First-principles data

Q: What does r2SCAN meta-GGA give for the (100) surface of TaV4Ga3 in Immm (8.5 Å film)?
A: The work function is 4.0 eV.

Q: What does HSE06 hybrid DFT give for tetragonal Pt2Ag3 in I4/mmm, no. 139 (remark: doubtful: it includes the strain energy of another functional's geometry)?
A: The energy of formation is 0.0 eV/atom.

Q: What does HSE12s give for cubic Rh2ZnGe(110) surface in Fm-3m, no. 225 (slab thickness = 6.3 Å)?
A: The theoretical band gap is 0.0 eV.

Q: What does DFT (PBEsol) give for a neutral palladium monovacancy (V_Pd) in tetragonal HfPd2Cu in P4/mmm, no. 123 (32-atom cell, chemical potentials of the pure elements)?
A: The defect formation energy is 2.5 eV.

Q: What does r2SCAN+D3(BJ)-ATM give for a phosphorus-for-oxygen substitution (P_O) (next to 1 Cd and 3 Zn) in trigonal Mg2CdZnO4 in P3m1, no. 156 (site fraction 1/16) (remark: doubtful: it includes the strain energy of another functional's geometry)?
A: The substitution energy is 4.2 eV.

Q: What does SevenNet-0 (machine-learned potential) give for neutral antisite iodine on the bromine sublattice (I_Br) in tetragonal Cs2PdI2Br4 in I4/mmm, no. 139 (36-atom cell, chemical potentials of the pure elements)?
A: The defect formation energy is 0.3 eV.

Q: What does HISS give for orthorhombic La2HfZrPt2(001) surface in Ibam, no. 72 (slab thickness = 4.7 Å) (remark: doubtful: it includes the strain energy of another functional's geometry)?
A: The surface energy is 1.2 J/m2.

Task: estimate the DFT (PBEsol) result for tetragonal VNi2Ga in P4/mmm, no. 123.
Answer: density of states within about 0.2 eV of the Fermi level 0.961 states/eV per atom and mean Fermi velocity 3.123 10⁵ m/s

Task: estimate the optB88-vdW result for Se substituting for S (site 3 of 3) in La3CuSiS7 in P63 (1 in 28) (remark: doubtful: it includes the strain energy of another functional's geometry).
Answer: substitution energy 0.8 eV

Task: estimate the r2SCAN meta-GGA result for tetragonal MgZr2Rh in P4mm, no. 99.
Answer: density of states within about 0.2 eV of the Fermi level 0.453 states/eV per atom and mean Fermi velocity 3.990 10⁵ m/s

Q: What does HSE06 hybrid DFT give for a platinum-for-iridium substitution (Pt_Ir) in cubic IrSn2 in Fm-3m, no. 225 (site fraction 1/8)?
A: The substitution energy is -0.7 eV.

Task: estimate the r2SCAN+SOC result for a hafnium-for-niobium substitution (Hf_Nb) (14-fold site) in trigonal Ta2Nb2W7Mo in P3m1, no. 156 (site fraction 1/6) (remark: doubtful: it includes the strain energy of another functional's geometry).
Answer: substitution energy 0.5 eV

Task: estimate the PBEsol+D3(BJ) result for a neutral strontium monovacancy (V_Sr) in orthorhombic Li2SrAsH in Cmcm, no. 63 (periodic cell with 40 atoms).
Answer: theoretical widest gap near the Fermi level 1.329 eV and theoretical gap between filled and empty levels 0.000 eV

Task: estimate the HSE06 hybrid DFT result for the (11-20) surface of Zr6Ti12O in R-3m (9.0 Å film) (remark: doubtful: it includes the strain energy of another functional's geometry).
Answer: surface energy 1.9 J/m2

Task: estimate the DFT (PBEsol) result for cubic Co4AgSe8(001) surface in F-43m, no. 216 (slab thickness = 14.9 Å).
Answer: surface energy 0.4 J/m2

Task: estimate the HSE06 hybrid DFT result for a neutral Rh-on-Mg antisite in MgTiIrRh in F-43m (32-atom cell).
Answer: density of states within about 0.4 eV of the Fermi level 0.321 states/eV per atom